r2SCAN predicts that MgZnSe2 in R3m (-3% biaxial strain in the (0001) plane) has an ε_zz (z normal to the (0001) plane) of 2.151 %.

r²SCAN+D3(BJ) gives GaSBr in Pmn21 a lattice parameter a of 3.693 Å, a unit cell dimension b of 7.863 Å, a lattice parameter c of 5.278 Å, a density of 3.937 g/cm³ and a mean nearest-neighbour distance of 2.285 Å.

PBEsol gives MgHgZn2Te3Se in Cm (remark: doubtful) a mean clamped-ion dielectric constant of 8.874 and a n_avg (long-wavelength limit, mean over directions) of 2.979.

r²SCANh gives MgCdSeTe in R3m (at 4 GPa) a calculated E_gap of 2.17 eV.

LAK predicts that InGaAl3As5 in Imm2 (remark: doubtful: it includes the strain energy of another functional's geometry) has a formation energy from the elements of -0.52 eV atom⁻¹.

MACE-MPA-0 (machine-learned potential) predicts that KBa2AgBr6 in R3 has a Hill shear modulus of 4.45 GPa, an E_Hill of 12.39 GPa, an elastic tensor component C11 of 25.09 GPa, an elastic tensor component C12 of 16.56 GPa, an elastic tensor component C13 of 16.25 GPa and an elastic tensor component C33 of 23.49 GPa.

PBEsol predicts that Hf2TeSe in Pc has a volume per atom of 20.9 A^3/atom.

LDA gives Hg3AsClI2 in Pm a frequency of the lowest Γ-point optical mode (negative values denote imaginary frequencies) of 20.03 cm-1.